Simulation summary

W-Cu-Ni compound WCuNi2 in I-4m2
functional: DFT-PBEsol
Debye temperature derived from elastic moduli: 343.8 K

Hf-Ir-Pt-Au compound HfIrPtAu in Pmmm
functional: DFT-PBEsol
Debye temperature derived from elastic moduli: 316.9 K

Sr3S2Te in P-3m1
functional: DFT-PBEsol
Debye temperature derived from elastic moduli: 281.0 K

TiNbCN in P4/mmm
functional: DFT-r2SCAN
Debye temperature derived from elastic moduli: 823.7 K

Ga3B2As4Sb in Cm
functional: PET-MAD-S 1.6 (machine-learned potential)
Debye temperature derived from elastic moduli: 392.9 K

Ti-Cu compound Ti5Cu in Cmmm
functional: DFT-PBEsol
Debye temperature derived from elastic moduli: 329.9 K

cesium zinc antimonide CsZnSb in P-6m2
functional: DFT-HSE06
Debye temperature derived from elastic moduli: 187.3 K

potassium thorium antimonide K2ThSb2 in P-3m1
functional: DFT-HSE06
Debye temperature derived from elastic moduli: 160.1 K

Al2In2PAs3 in P-4m2
functional: DFT-PBEsol
Debye temperature derived from elastic moduli: 312.5 K

Cu2MgSiS2Te2 in C2
functional: DFT-PBEsol
Debye temperature derived from elastic moduli: 270.6 K

gold rhodium oxide AuRhO2 in P63/mmc
functional: DFT-PBEsol
Debye temperature derived from elastic moduli: 307.9 K

BaSeSO6 in R3
functional: SevenNet-0+D3(BJ) (machine-learned potential)
Debye temperature derived from elastic moduli: 140.4 K

BaAsH in R3m
functional: DFT-PBEsol
Debye temperature derived from elastic moduli: 219.5 K

BiNaFr2H2F4 in I4/mmm
functional: DFT-PBEsol
Debye temperature derived from elastic moduli: 193.5 K

Zr2CO in Pmma
functional: DFT-PBEsol
Debye temperature derived from elastic moduli: 623.7 K

BeHg2Zn2Se5 in I-4m2
functional: DFT-PBEsol
Debye temperature derived from elastic moduli: 220.5 K